Relaxed structures from a DFT study of gaseous Pt(CO)2(py); name: dicarbonyl(pyridine)platinum

They can include metastable forms and fragments. An ion may have rearranged or come apart. Learned potentials proposed many of the starting structures.

The neutral form of Pt(CO)2(py) (7 C, 5 H, 1 N, 2 O and 1 Pt atoms, singlet), relaxed in ωB97X-D3(BJ):
16
pbc="F F F"
Pt 1.937 0.772 1.099
C 3.267 1.542 -0.008
O 4.152 2.031 -0.549
C 1.988 0.556 2.979
O 2.155 0.494 4.112
C -0.87 0.888 -0.34
C -2.03 0.478 -0.991
C -2.208 -0.881 -1.25
C -1.216 -1.774 -0.847
C -0.09 -1.274 -0.2
N 0.079 0.029 0.047
H -0.683 1.942 -0.118
H -2.777 1.217 -1.288
H -3.107 -1.238 -1.759
H -1.309 -2.847 -1.026
H 0.713 -1.934 0.139

The cation of Pt(CO)2(py) (7 C, 5 H, 1 N, 2 O and 1 Pt atoms, charge +1, doublet), relaxed in ωB97X-D3(BJ):
16
pbc="F F F"
Pt 1.439 0.541 1.552
C 2.827 1.084 0.235
O 3.661 1.412 -0.447
C 2.416 0.909 3.173
O 3.023 1.14 4.096
C -0.999 0.861 -0.166
C -2.035 0.511 -1.02
C -2.089 -0.793 -1.516
C -1.1 -1.702 -1.137
C -0.095 -1.281 -0.279
N -0.051 -0.023 0.198
H -0.914 1.868 0.247
H -2.787 1.256 -1.29
H -2.893 -1.097 -2.191
H -1.103 -2.732 -1.5
H 0.7 -1.955 0.046

The anion of Pt(CO)2(py) (7 C, 5 H, 1 N, 2 O and 1 Pt atoms, charge -1, doublet), relaxed in ωB97X-D3(BJ):
16
pbc="F F F"
Pt 2.413 -1.496 1.882
C 3.331 -0.291 0.753
O 3.85 0.473 0.031
C 1.426 -2.673 2.98
O 0.783 -3.39 3.645
C -2.506 0.731 -1.141
C -1.886 -0.106 -0.211
C -0.501 -0.029 -0.058
C 0.197 0.886 -0.848
C -0.521 1.676 -1.747
N -1.848 1.61 -1.902
H -3.594 0.692 -1.283
H -2.479 -0.806 0.383
H 0.053 -0.656 0.655
H 1.283 0.975 -0.758
H 0 2.404 -2.381

The neutral form of Pt(CO)(py) (6 C, 5 H, 1 N, 1 O and 1 Pt atoms, singlet), relaxed in ωB97X-D3(BJ):
14
pbc="F F F"
Pt -0.766 -0.734 2.319
C -1.313 -1.262 3.966
O -1.66 -1.595 5.01
C -1.035 0.212 -0.519
C -0.659 0.617 -1.795
C 0.698 0.669 -2.111
C 1.628 0.313 -1.135
C 1.17 -0.081 0.117
N -0.137 -0.13 0.417
H -2.083 0.154 -0.219
H -1.425 0.887 -2.525
H 1.027 0.984 -3.105
H 2.702 0.337 -1.335
H 1.854 -0.371 0.916

The cation of Pt(CO)(py) (6 C, 5 H, 1 N, 1 O and 1 Pt atoms, charge +1, doublet), relaxed in ωB97X-D3(BJ):
14
pbc="F F F"
Pt -0.687 -0.766 2.276
C -1.218 -1.352 4.02
O -1.531 -1.697 5.046
C -1.057 0.163 -0.51
C -0.713 0.592 -1.783
C 0.638 0.711 -2.112
C 1.601 0.396 -1.152
C 1.184 -0.026 0.101
N -0.122 -0.139 0.412
H -2.1 0.053 -0.204
H -1.499 0.827 -2.504
H 0.938 1.047 -3.108
H 2.669 0.475 -1.367
H 1.899 -0.284 0.886

The anion of Pt(CO)(py) (6 C, 5 H, 1 N, 1 O and 1 Pt atoms, charge -1, doublet), relaxed in ωB97X-D3(BJ):
14
pbc="F F F"
Pt -0.768 -0.743 2.33
C -1.308 -1.266 3.96
O -1.658 -1.605 5.017
C -1.051 0.206 -0.534
C -0.672 0.607 -1.789
C 0.709 0.685 -2.148
C 1.632 0.322 -1.12
C 1.19 -0.07 0.117
N -0.153 -0.147 0.466
H -2.106 0.144 -0.254
H -1.454 0.866 -2.511
H 1.036 1 -3.141
H 2.712 0.35 -1.301
H 1.891 -0.349 0.908
